Computed values

RbAu2F7 (C2/c, no. 15)
functional: r²SCAN + SOC
r2SCAN+SOC band gap: 2.21 eV

K3InCl4 (Cmmm, no. 65)
functional: r²SCAN + SOC
r2SCAN+SOC band gap: 3.76 eV

AcO(OH) (P21, no. 4)
functional: r²SCAN + SOC
r2SCAN+SOC band gap: 3.98 eV

Ag2TaSbO6 (Fm-3m, no. 225)
functional: r²SCAN + SOC
r2SCAN+SOC band gap: 2.33 eV

C20H28S4 (P-1)
functional: r²SCAN + SOC
r2SCAN+SOC band gap: 1.45 eV

ordered ZnSe0.2S0.8 (I-4m2, no. 119)
functional: r²SCAN + SOC
r2SCAN+SOC band gap: 2.37 eV

LiAg2VO4 (I-4, no. 82)
functional: r²SCAN + SOC
r2SCAN+SOC band gap: 1.74 eV

Na4BaO3 (Cc, no. 9)
functional: r²SCAN + SOC
r2SCAN+SOC band gap: 2.12 eV